Calculated properties

r2SCAN+rVV10 on rev-vdW-DF2 geometries predicts that an ordered monolayer of the alkyne C10H18 (R-C≡CH → RCC* + ½ H2, R = octyl) on bare (100)-oriented TiN surface (remark: not checked against measurements; a small difference, which magnifies errors) has an incremental reaction energy per added molecule (3.20 → 3.74 nm⁻², negative if exothermic) of -1.2 eV and an incremental reaction energy per added molecule (3.74 → 4.48 nm⁻², negative if exothermic) of -1.1 eV. r2SCAN+rVV10//rev-vdW-DF2 predicts that the reaction TiBr4(g) + 7/2 [AlI3]2(g) + 13/2 H2(g) → Al3Ti(s) + 4 AlBrI2(g) + 13 HI(g) (remark: this method missed its lab check, putting depositions too far uphill) has a reaction energy from total electronic energies of 15.51 eV, a reaction free energy ΔG(T = 200 °C, pi = 1 bar for each gas) of 10.41 eV, a reaction free energy ΔG(T = 300 °C, pi = 1 bar for each gas) of 9.47 eV and a reaction free energy ΔG(T = 400 °C, pi = 1 bar for each gas) of 8.55 eV. HSE06-D3//r2SCAN+rVV10 predicts that SiH2(NEt2)2 adsorbed on bare anatase TiO2(101) (associative (non-dissociative) adsorption at 0.52 nm⁻²) (remark: not checked against measurements; partly dissociated, with a bond stretched by over 18%; at best metastable, as a reacted form is lower in r2SCAN+rVV10) has an adsorption energy, defined as E(adsorbate/surface) − E(surface) − E(free adsorbate) of -1.49 eV. DD-PBE0 on r2SCAN geometries predicts that a single interstitial Li atom in a-La2Si2O7 (net charge +1, Fermi energy at midgap, cell average over ground-state sites) (remark: not checked against measurements; a learned potential made the glass; the glass settled further in some cells) has an insertion energy relative to an isolated Li atom of -4.17 eV. HISS predicts that a Si dangling bond (backed by two Ge and one O) with added Cl near the interface of HfO2/SiO2 on Si0.75Ge0.25(001) strained to Si (0.4 Å inside Si0.75Ge0.25 from its lower (001) interface with SiO2 (interface 4)) (remark: one site in one model; the site was built around H, so may be tight; a lower structure may be missing; not checked against measurements) has a passivation reaction energy relative to Cl2 molecules, with the Fermi level at Si0.75Ge0.25 midgap (negative if exothermic) of -3.20 eV and a passivation reaction energy (negative if exothermic) from HCl, releasing 1/2 H2 (Fermi level at mid-gap of Si0.75Ge0.25) of -2.18 eV. r2SCAN on HSE06 geometries gives La_Zr in monoclinic HfZrO4 (hafnium zirconium oxide) [Pc] (polar orthorhombic phase, Hf and Zr in alternate (001) planes, charge +1, spin 1, about C1 symmetry, nucleus: Zr with 7 O at 2.02 to 2.28 Å, 6.76 Å from the atom with the most spin) (remark: a lower, rearranged state exists; the defect's images may have set the spin's place) a quadrupolar coupling constant of ⁹¹Zr of 35.2 MHz and a site spin magnetisation (Voronoi-cell integration) of -0.012 electrons. ωB97M-V//ωB97X-D3(BJ) predicts that the gas-phase dissociation Zn(NHtBu)2⁺ → Zn(NHtBu)⁺ + NHtBu (remark: not checked against measurements) has an E_diss at 0 K of 3.21 eV. DFT-PBEsol gives wurtzite Al0.67Sc0.33N doped with 8.33% B on the cation sites ((0001) film, +3% biaxial strain, one Al28Sc16B4N48 SQS, single-domain) (remark: not checked against measurements) a piezoelectric coefficient e31 of -0.77 C m⁻², a piezoelectric coefficient e15 of -0.09 C m⁻² and a substrate-clamped piezoelectric coefficient (e31,f) of -5.07 C m⁻². rev-vdW-DF2 gives an adlayer of CH3C on Si/Ti-terminated C54-TiSi2(131) (axes a < b < c) (1.11 nm² cell) a work function at a coverage of 3.6 per nm² of 3.73 eV, a q_Bader per adsorbate (average, 3.6 nm⁻²) of -1.53 e, a work function at a coverage of 5.4 per nm² of 3.52 eV, a q_Bader per adsorbate (average, 5.4 nm⁻²) of -1.63 e, a work function at a coverage of 7.2 per nm² of 3.50 eV and a q_Bader per adsorbate (average, 7.2 nm⁻²) of -1.61 e. B2GP-PLYP-D3(BJ)//ωB97X-D3(BJ) gives the gas-phase dissociative ionization e⁻ + SiMe3(NHtBu) → SiMe3 + NHtBu⁺ (rearranged) + 2 e⁻ (remark: not checked against measurements) a thermochemical threshold at 0 K of 9.26 eV. rev-vdW-DF2 predicts that Nb3Cl8 [P-3m1] (remark: open d shells are described poorly without a U; only collinear orders in a small cell were searched) has a total magnetic moment per formula unit of 0.00 Bohr magnetons and a maximum magnetic moment on an individual atom of 0.23 Bohr magnetons. CCSD(T)//ωB97X-D3(BJ) gives the gas-phase dissociation Al(SH) → Al + SH (remark: not checked against measurements) a 0 K bond dissociation energy of 3.89 eV. DFT-r2SCAN predicts that B interstitial migration in monoclinic HfO2 [P2_1/c] (path: the lowest for long-range travel along one line, charge +3) (remark: a rival form or path lies close; not checked against measurements) has a minimum eigenvalue of ΔPij = Pij(saddle) − ⟨Pij(ground state)⟩, averaged over orientations, P being the elastic dipole tensor (positive for expansion) of -13.9 eV, an intermediate principal value of the saddle-point elastic dipole tensor relative to the orientation-averaged ground state (positive = expansive) of -5.8 eV and a highest principal value of the activation elastic dipole tensor (saddle point minus orientation-averaged ground state, positive for expansion) of 5.2 eV. PBEsol ΔSCF on r2SCAN+rVV10 geometries predicts that a surface O atom (bonded to H, and to Si of the adsorbate; accepting an H bond from O, donating an H bond to O; 0.9 Å above the adsorbate-free surface's top heavy atom) beside reacted SiF2 (turned into F2HOSi (with OH from the slab, on Si)) on (101) surface of α-cristobalite SiO2 with a single-silanol density of 4.9 nm⁻² (θ = 0.61 nm⁻²) (remark: its lab check passed, but had no case like this; other products may be lower) has an O 1s core-level binding energy (CLBE, from the surface's pre-adsorption vacuum level, aligned to one measured peak) of 538.44 eV and a ΔBE(O 1s) vs. the substrate peak of 0.50 eV. rev-vdW-DF2 gives CH3Br* on γ-TiAl(110) with Al termination (remark: this method missed its lab check on binding energies) a harmonic Gibbs free energy of adsorption at 10 Pa and 200 °C of 0.68 eV, a harmonic Gibbs free energy of adsorption at 10 Pa and 300 °C of 0.89 eV and a harmonic Gibbs free energy of adsorption at 10 Pa and 400 °C of 1.09 eV. DFT-HSE06 predicts that As_O in wurtzite ZnO [P6_3mc] (remark: a further charge may be stable; not checked against measurements) has a most positive stable charge state of 3 e and a lowest thermodynamically stable charge state of -1 e. harmonic transition-state theory on r2SCAN+rVV10//rev-vdW-DF2 gives the Rh(CH3)Cl2* fragmentation step giving RhCl2* + CH3* on a RhAl(110) slab with an Al/Rh mixed termination (remark: the same calculation in rev-vdW-DF2 missed its lab check on barriers) a log10 of the forward rate coefficient in s⁻¹ at 200 °C of 6.0, a log10 of the forward rate coefficient in s⁻¹ at 300 °C of 7.1, a log10 of the forward rate coefficient in s⁻¹ at 400 °C of 7.9 and a log10 of the backward rate constant in site⁻¹ s⁻¹ at 300 °C and unit coverages of 3.8. DFT-r2SCAN gives Hg at the fcc Al Σ9 (221)[1-10] symmetric tilt GB (on an Al site at a distance of 2.5 Å from the grain boundary plane, 1 solute atom per 0.96 nm² of boundary) (remark: this method missed its lab check) an impurity segregation energy with respect to the substitutional position in bulk Al (negative = attractive) of -0.27 eV. CCSD(T)//PBE0-D3(BJ) predicts that the gas-phase reaction PH2(OiPr) → PH + iPrOH (remark: not checked against measurements) has a ΔH_298K for the reaction of 211.0 kJ mol⁻¹. rev-vdW-DF2 gives trifluoroacetylacetone (enol) adsorbed on bare CoSi2(111), ending in a Si-Co-Si trilayer (associative (non-dissociative) adsorption at 0.91 nm⁻²) (remark: distant slab atoms move, so it may depend on the cell's size) a minimum O-Si distance between adsorbate O and surface Si of 1.74 Å. B3LYP-D4/C-PCM predicts that the fourth intermediate in the aqueous cleavage of the Si-O bond of SiF3-OSi(OH)3 (a cluster model of SiO2) by HO2⁻ (keeping its O-O bond) (3 further explicit waters, etchant at 1 mol/L, associative path; at this point: adduct) has a distance between the central Si and the leaving O of 1.825 Å. r2SCAN + T-matrix and Boltzmann transport predicts that O_i in zinc-blende BN (neutral, defect concentration 1 × 10²⁰ cm⁻³) (remark: this method missed its lab check) has a κph at T = 200 K of 746 W/m-K, a κph at T = 400 K of 343 W/m-K and a κph at T = 600 K of 277 W/m-K. r2SCAN on HSE06 geometries gives Ti_i in β-Si3N4 (charge +1, spin 3/2, about S6 symmetry, nucleus: Si with 4 N at 1.73 to 1.74 Å, 5.75 Å from the atom with the most spin, mean of 6 alike) (remark: the isotropic part lacks core polarization) an A_iso(²⁹Si) of -0.47 MHz and a b(²⁹Si) (A∥ = a + 2b) of -0.10 MHz. LDA on r2SCAN geometries gives the antiphase domain boundary on (110) in cubic GaP (gallium phosphide) [F-43m] (electron-doped to 10×10²⁰ free carriers/cm³, after lateral sliding from ideal registry) (remark: not checked against measurements) a fault energy per unit area of 469 mJ/m².